With r2SCAN, we obtain for P-for-Co substitution at the CSL interface of B20 CoSi(001) and TiN(111) (Ti-terminated) (solute at the most open of the Co sites, 1.15 nm² of interface per solute, matching 6:15 surface unit cells, rotated 0°, TiN at 1.5% and -2.4% strain) (remark: not checked against measurements; an idealized interface, with no sites tried inside the TiN; the host has moments that may be an artifact; the interface was relaxed in a higher electronic state) a segregation energy from a substitutional site in bulk CoSi (negative if bound) of -3.33 eV.

With DD-RSH-CAM, we obtain for interstitial chlorine (Clᵢ) in alpha-CaF₂ (remark: a lower state may be missing; this method missed its lab check) a highest stable charge of 1 e and a lowest stable charge of -1 e.

Calculations on silicon-site tin neighboring an oxygen vacancy defect (SnSi–VO) in alpha-quartz SiO₂ (charge +1, spin 1/2, about C1 symmetry, nucleus: O with 2 Si at 1.62 to 1.63 Å, 3.35 Å from the atom with the most spin) with HSE06 (remark: this charge is never the stable one) yield a principal ¹⁷O hyperfine value (smallest in size) of -4.88 MHz, a principal ¹⁷O hyperfine value (middle in size) of -4.89 MHz, a principal ¹⁷O hyperfine value (largest in size) of -8.92 MHz and a core-polarization part of the isotropic ¹⁷O hyperfine coupling of 0.84 MHz.

Calculations on the Cl_S defect in freestanding single-layer 2H-MoS₂ at −2% biaxial strain with rev-vdW-DF2 yield a most stable charge with Fermi level in mid gap of 1 e.

With LDA, we obtain for ZrO₂:La (Pca2₁, 6.25% cation-site substitution, 1.56% of O sites vacant for charge balance) (biaxially strained (+2%) (111) film, one Zr₃₀La₂O₆₃ special quasi-random supercell, monodomain state, direction 1 the long axis and direction 3 the polar axis, with P measured from fluorite) (remark: not checked against measurements) a piezoelectric constant d33,f of a clamped film (along its normal) of -0.08 pm/V.

With ωB97M(2)//PBE0-D3(BJ), we obtain for the gas-phase reaction Ag(acac) → Ag + acac (acac: acetylacetonato) (remark: not checked against measurements) a bond dissociation enthalpy at 298 K of 240.6 kJ/mol.

With HSE06-D3(BJ)//r2SCAN+rVV10, we obtain for the reaction PH3(g) + Cl* → PH2* + HCl(g) (exchange with a surface group; the two bonds swap partners) at a surface Si atom that is rebonded to a step on Cl-covered Si(001)-2×1 with rebonded SB steps (4.73 nm² cell) (remark: not checked against measurements; includes a rearrangement after desorption) a desorption energy of the gaseous product of -0.06 eV.

With PBEsol + Boltzmann transport with a constant mean free path, we obtain for Y₃Ir (Pnma) (DFT-r2SCAN optimised structure, c0 < a0 < b0) (remark: the same calculation in r2SCAN missed its lab check) an apparent carrier density from the size of the mean Hall coefficient at 295 K of 6.28 ×10²² cm⁻³ and a Hall mobility at 295 K per nm of mean free path of 0.302 cm²/(V s).